Simulation summary

According to LDA, polar orthorhombic (Pca21) ZrO2 with Sn on 3.12% of the cation sites and uncompensated vacancies on 3.12% of the O sites (stress-free, one quasi-random Zr31SnO62 cell, uniform polarization reversal with oxygen crossing the cation planes, through Pbcm) (remark: the same calculation in r2SCAN+rVV10 missed its lab check; real films switch at far lower fields) has an intrinsic coercive field from the maximum slope of the switching path, forward of 13.1 MV/cm and a homogeneous-switching coercive field from the path's steepest slope, backward of 11.4 MV/cm.
At the r²SCAN+rVV10 level, w-ZnO:Be with Be at 50% of cation sites (cell relaxed to zero stress, single Zn₂₄Be₂₄O₄₈ SQS, all units switched together via the layered hexagonal phase) (remark: this method missed its lab check; real films switch at far lower fields) shows an intrinsic coercive field from the maximum slope of the switching path, forward of 32.3 MV/cm and a homogeneous-switching coercive field from the path's steepest slope, backward of 32.2 MV/cm.